{"compound": "cubic MgO", "space_group": "Fm3̄m", "system": "Ti_Mg-B_Mg pair, charge 0, spin 3/2, about C1 symmetry, nucleus: Ti with 6 O at 2.08 to 2.26 Å, part of the defect and with the most spin", "method": "DD-PBE0 on HSE06 geometries", "remark": "transition-metal guests' couplings missed their lab check; a state with opposed spins is lower; the ground state is unsure; the orbital term is left out, and may be large", "A_dip(⁴⁷Ti) (A∥ = A_iso + 2A_dip) [MHz]": -5.11}
{"compound": "rutile (TiO₂)", "system": "F_O-F_O pair, charge 0, spin 1, about C2 symmetry, nucleus: Ti with 6 O at 1.87 to 2.03 Å, 2.87 Å from the atom with the most spin, mean of 2 alike", "method": "r2SCAN on HSE06 geometries", "remark": "hardly checked against measurements for such a metal; the orbital term is left out, and may be large; in a test radical the isotropic part was over 25% off the all-electron value", "A_dip(⁴⁷Ti) (A∥ = A_iso + 2A_dip) [MHz]": -0.76}
{"compound": "monoclinic HfO₂", "system": "Ti_Hf-S_O pair, charge -1, spin 1/2, on the O site with 3 Hf at a mean 2.08 Å, about C1 symmetry, nucleus: Ti with 5 O at 1.91 to 2.20 Å and 1 S at 2.31 Å, part of the defect and with the most spin", "method": "r2SCAN on HSE06 geometries", "remark": "transition-metal guests' couplings missed their lab check; the orbital term is left out, and may be large; in a test radical the isotropic part was over 25% off the all-electron value", "A_dip(⁴⁷Ti) (A∥ = A_iso + 2A_dip) [MHz]": 15.1}